Simulation summary

* YHfTaO6 (P312): DFT-PBE calculated least direct gap 4.15 eV
* Na2CaSc2S5 (R3m): r2SCAN+rVV10 calculated band gap 0.98 eV
* Mn2NiSi6 (Cmmm), NSP calculation: DFT-PBE energy of formation -0.31 eV/atom
* CaPb2TeO6 (P2_1/c): DFT-PBE calculated least direct gap 2.89 eV
* Ta2ReIr (Fm-3m): DFT (r2SCAN) volume 16.2 Å³/atom
* K2Ti2O5 (Fddd): r2SCAN+U volume 16.4 Å³/atom
* La8Ru4Br3 (R-3m): the learned potential PET-MAD, at its own relaxed structure and not DFT's volume, as a learned potential alone relaxes it 30.51 Å³ per atom, formation energy, as a learned potential alone relaxes it -0.856 eV per atom, energy above rivals, as a learned potential alone relaxes it 39 meV per atom
* NbFe3Co4 (Im-3m): DFT (r2SCAN) calculated band gap 0.00 eV
* Na2Be3H8 (C2): DFT (r2SCAN) density 0.96 g/cm³, energy above competing phases 29 meV/atom, cohesive energy 2.67 eV/atom
* NaTl2CrCl6 (P-3m1): r2SCAN+U volume 28.3 Å³/atom
* Na2TcI6 (C2/m): r2SCAN+rVV10 energy of formation -0.70 eV/atom
* CrMo2O6 (P4_2/mnm): DFT-PBE largest atomic moment 1.98 μB, magnetisation 0.00 T, size of the spin polarisation at Fermi level 0.0 %, lead of parallel spins over the best other order -14.7 meV per magnetic atom